formula, space group, case, method, computed band gap [eV]
Ag16Be8Sn8CTe32, P1, no spin, r2SCAN+rVV10, 0.00
ordered CdSe0.5S0.5, P3m1, -, DD-r2SCANH with spin-orbit coupling, 2.03